First-principles data

When the zinc tungsten oxide Zn2W3O8 (P63mc) (species: Zn) is calculated with a search for the first decomposition (r2SCANh), in part estimated by learned potentials, the energy to release solid Zn is 0.55 eV per Zn atom and the relative mass loss Δm/m0 for the first Zn removal step is 16.1 %.
We ran DFT-r2SCAN on ZnSnP2 (P-4m2) and found that its energy to release solid Zn is 0.95 eV per Zn atom and its relative mass loss Δm/m0 for the first Zn removal step is 24.5 %.
We ran DFT-r2SCAN on PdPtZn2 intermetallic (I4/mmm) (remark: the crystal is unstable) and found that its energy to release solid Zn is 0.92 eV per Zn atom.
When Zn2AuInO4 (R3m) is calculated with DFT-r2SCAN (remark: the crystal is unstable), the energy to release solid Zn is 2.83 eV per Zn atom.